DFT results

| Formula | Symmetry | Functional | Remark | Result |
|---|---|---|---|---|
| La₃PdAg₂In₃ | P6̄2m | r2SCAN meta-GGA | - | PDOS(E_F) of lanthanum 5d orbitals per eV per atom of La 0.96; PDOS(E_F) of lanthanum 4f orbitals per eV per atom of La 0.092; PDOS(E_F) of palladium 4d orbitals per eV per atom of Pd 0.16; PDOS(E_F) of silver 4d orbitals per eV per atom of Ag 0.050; PDOS(E_F) of indium 5s orbitals per eV per atom of In 0.024; PDOS(E_F) of indium 5p orbitals per eV per atom of In 0.56 |
| SrTiTeO₆ | P3̄1c | r2SCAN meta-GGA | - | heat of formation -2.5 eV/atom |
| La₄Sb₂PSe | P2/m | r2SCAN+rVV10 | - | nearest-neighbour La–P distance 3.05 Å; nearest-neighbour La–Se distance 3.11 Å; nearest-neighbour La–Sb distance 3.18 Å |
| C7H9NO4S | P-1 | r2SCAN+rVV10 shifted to the HSE06 gap | - | photon energy hν at the 1 per micron onset of direct absorption 4.76 eV; computed absorption threshold measured from the band-gap energy 0.08 eV; photon energy hν at the 10 per micron onset of direct absorption 4.88 eV; α_dir(589 nm) 0.00 per μm; η_max of an ideal 0.5 μm thick solar cell (direct transitions only) 0.0 % |
| TaNiVS₄ | Imma | r2SCAN meta-GGA | - | mean energy of the filled sulfur 3p states measured from the Fermi level -4.42 eV |
| Ga₂AlAsSe₃ | Cm | r2SCAN+rVV10 | - | conduction-band density-of-states effective mass 0.15 m_e; N_C (300 K) 1.5e+18 cm⁻³; CB1–CB2 separation 1.07 eV; effective mass of a hole (m*_h) 0.79 m_e; DOS effective mass m*_DOS (holes) 2.4 m_e; VB effective density of states at 300 K 9.4e+19 cm⁻³ |
| Ba₂CaBiO₆ | Fm3̄m | r2SCAN meta-GGA | - | DOS at E_F 0.60 per eV per atom |
| Na₂TlCaF₈ | Pmmm | r2SCAN meta-GGA | - | computed bandgap energy 0.0 eV |
| Cs₂NaBi | P6₃/mmc | r2SCAN+rVV10 shifted to the HSE06 gap | - | long-wavelength refractive index 2.79; ε_inf 7.78; n(589 nm) 2.94; Δn(λ → ∞) 0.162; birefringence at 589 nm 0.651; photon energy hν at the 1 per micron onset of direct absorption 0.91 eV |
| Sr2Rh4InAs3 | P-4m2 | r2SCAN meta-GGA | - | mean Bader effective charge Q_B of Sr 1.39 e; mean Bader effective charge Q_B of Rh -0.55 e; mean Bader effective charge Q_B of In 0.52 e; mean Bader effective charge Q_B of As -0.37 e |
| LaIrB | Cmce | r2SCAN meta-GGA | - | computed bandgap energy 0.0 eV |
| NaSbTe2 | R-3m | r2SCAN+rVV10 | - | conduction-band effective mass 0.18 m_e |
| K₂CeBr₂Cl₄ | C2/m | r2SCAN+rVV10 | - | K 3p orbital occupancy per atom 6.0; mean energy of the filled potassium 3p states measured from the valence band edge -11.50 eV; Ce 5d orbital occupancy per atom 2.1; Ce 4f orbital occupancy per atom 1.0; mean energy of the filled cerium 4f states measured from the valence band edge -0.60 eV; Br 4p orbital occupancy per atom 5.4 |
| ScHf3Co4 | Pmmm | r2SCAN meta-GGA | - | plasma frequency 4.20 eV; root mean square (RMS) electron velocity on the Fermi surface 5.19 ×10⁵ m/s; resistivity–mean free path product (ρλ) 15.3 ×10⁻¹⁶ Ω m²; minimum plasma energy ħω_p 4.10 eV; max. plasma freq. 4.35 eV; electrical resistivity times electron mean free path (ρ·λ) for transport along the best axis 14.1 ×10⁻¹⁶ Ω m² |
| Ti₄Ta₂Ge₅ | Ibam | r2SCAN meta-GGA | - | mean Bader effective charge Q_B of Ti 1.25 e; mean Bader effective charge Q_B of Ta 0.70 e; mean Bader effective charge Q_B of Ge -1.28 e |
| CsLiSnAs₂ | C2/m | r2SCAN+rVV10 | - | effective electron mass in the b direction 0.091 m_e; electron effective mass at 16° from [101] 0.32 m_e; effective electron mass m*_e (∥ [101̄]) 0.42 m_e |
| CsPt4O8 | R-3m | r2SCAN meta-GGA | - | N(E_F) with SOC 0.54 per eV per atom |
| La₄AsNSe₂ | P2/m | r2SCAN+rVV10 | - | Re ε_r at 633 nm wavelength 4.0; Im(ε) at 633 nm 1.3 |
| BaLu₆Ge₇O₂₄ | P2₁/m | r2SCAN meta-GGA | - | conduction-band density-of-states effective mass 0.43 m_e; N_C (300 K) 7e+18 cm⁻³; CB1–CB2 separation 0.05 eV; effective mass of a hole (m*_h) 11 m_e; DOS effective mass m*_DOS (holes) 9.4 m_e; VB effective density of states at 300 K 7.3e+20 cm⁻³ |
| Sr₄Zn₆F₁₉ | I23 | r2SCAN meta-GGA | - | C11 115 GPa; C12 43.7 GPa; C44 26.8 GPa |
| TiTaNbRh | P4mm | r2SCAN meta-GGA | - | width of the photon-energy range with hyperbolic dispersion 0.00 eV; average interband ε₂ between 800 and 2500 nm 60 |
| Sc₂Co₃Si₅ | C2/c | r2SCAN meta-GGA | - | mean atomic volume 14 Å³/atom |
| Cs₃WCl₈ | Cmc2₁ | r2SCAN+U+rVV10 | - | mean Bader effective charge Q_B of Cs 0.87 e; mean Bader effective charge Q_B of W 2.38 e; mean Bader effective charge Q_B of Cl -0.62 e |
| Ag₅VS₄Cl₂ | Amm2 | r2SCAN shifted to the HSE06 gap | - | long-wavelength refractive index 2.87; ε_inf 8.22; n(589 nm) 3.54; Δn(λ → ∞) 0.303; birefringence at 589 nm 0.578; photon energy hν at the 1 per micron onset of direct absorption 1.25 eV |
| FePt₂ | C2/m | r2SCAN meta-GGA | - | N(E_F) with SOC 0.51 per eV per atom; cohesive energy with SOC 5.21 eV/atom |
| MgVSn₄ | I4/mcm | r2SCAN meta-GGA | - | ρλ along the worst axis 21.8 ×10⁻¹⁶ Ω m²; transport spin polarisation -58 % |
| Fe(SeO₄)Cl | P4/nmm | r2SCAN+U | - | nearest-neighbour Se–O distance 1.64 Å; nearest-neighbour Fe–O distance 1.99 Å; nearest-neighbour Fe–Cl distance 2.33 Å |
| Sc₅RhIr₄ | P4/mmm | r2SCAN meta-GGA | - | main component V_zz of the EFG tensor at Rh 0.49 ×10²¹ V/m²; Rh quadrupolar asymmetry parameter η_Q 0.00 |
| CaLaMg₂Co | P4/mmm | r2SCAN meta-GGA | With all its spins parallel, the crystal lies 18 meV per spin above this order in r2SCAN, which is far less than in the model. So its spins don't follow the model, and none of these values can be relied on | mean atomic spin moment of cobalt including its induced spin density 0.47 μ_B |
| Pd₂SnSb | Pbcm | r2SCAN meta-GGA | - | Pd 4d orbital occupancy per atom 9.3; mean energy of the filled palladium 4d states measured from the Fermi level -3.57 eV; Sn 5s orbital occupancy per atom 1.5; mean energy of the filled tin 5s states measured from the Fermi level -7.51 eV; Sn 5p orbital occupancy per atom 2.5; mean energy of the filled tin 5p states measured from the Fermi level -3.21 eV |
| YFe₄As₁₂ | Im3̄ | r2SCAN meta-GGA | - | mean atomic volume 17 Å³/atom |
| Hf₂BBi | R3̄m | r2SCAN meta-GGA | - | mean atomic volume 19 Å³/atom |